Calculated properties

At the DFT-r2SCAN level, the (11-1) facet of monoclinic La4Al2O9 [P21/c, no. 14] shows an ionisation energy of 4.85 eV.